{"compound": "NaAgF4", "space_group": "I4/mcm, #140", "method": "r2SCAN", "ε∞": 2.68, "wavenumber of the softest optical phonon [cm-1]": 63, "highest Γ-point phonon frequency including LO–TO splitting [cm-1]": 620, "in-phase vibration frequency of Na and its periodic replicas [cm-1]": 181}